First-principles data

With vdW-DF2, we obtain for Sc4PtNi2Sn (space group R-3m) a volume per atom of 19 Å^3/atom.